First-principles data

DD-RSH-CAM predicts that Mg in an interstitial position in YAl₃N₄ (Cm) (chemically ordered alloy) has a shortest Mg–N bond length, q = +2 of 2.10 Å and a shortest Mg–N bond length, q = 0 of 2.08 Å. HSE gives Al-site Mg in Al₇BN₈ (Cm) (ordered alloy, Wyckoff position 4b, coordinated by 4 N at an average distance of 1.90 Å) a shortest Mg–N bond length, q = +2 of 1.91 Å, a Mg off-site displacement, q = +2 of 0.28 Å, a shortest Mg–N bond length, q = +1 of 1.93 Å and a Mg off-site displacement, q = +1 of 0.23 Å. DD-RSH-CAM predicts that Mg in an interstitial position in wurtzite AlN (P6₃mc) (remark: this charge state isn't settled) has a shortest Mg–N bond length, q = +2 of 2.00 Å and a shortest Mg–N bond length, q = 0 of 1.99 Å. DD-RSH-CAM predicts that Ga-site Mg in ordered Ga₀.₁₂₅Al₀.₈₇₅N (Cm) (chemically ordered alloy) has a shortest Mg–N bond length, q = 0 of 1.98 Å, a Mg off-site displacement, q = 0 of 0.13 Å, a shortest Mg–N bond length, q = -1 of 2.02 Å and a Mg off-site displacement, q = -1 of 0.02 Å. HSE gives Mg on Si's site in alpha-Si3N4 (P31c) (on the 6c site with 4 N neighbours at a mean 1.73 Å) a shortest Mg–N bond length, q = -1 of 1.90 Å, a Mg off-site displacement, q = -1 of 0.06 Å, a shortest Mg–N bond length, q = -2 of 1.92 Å and a Mg off-site displacement, q = -2 of 0.04 Å.